Calculated properties

Compound, System, Theory, Minimum Si-Rh distance from the solute [angstrom], Bader charge of solute Si [e], Si solute Voronoi volume [Å3]
Si at the Σ3 (111)[1-10] symmetric tilt grain boundary in fcc Rh, "most stable site, one solute atom per 0.75 nm²", r2SCAN meta-GGA, 2.65, 0.68, 13.2